Computed values

Formula  System  Method  Remark  Transition-state energy relative to an isolated neutral dangling bond, gas-phase H2 and a hole at the valence-band maximum of GaAs [eV]  Final-state energy EFS measured from the separated neutral dangling bond, gas-phase H2 and hole at the top of the GaAs valence band [eV]
•Ga≡As3 defect near the HfO2/GaAs(110) interface  1.0 Å into the GaAs from interface 1, the upper (110) face of GaAs against HfO2, total charge +1, reaction: Ga-H + H on an anion → bare Ga + H2  r2SCAN  one path at one site in one model; not checked against measurements  -0.36  -0.66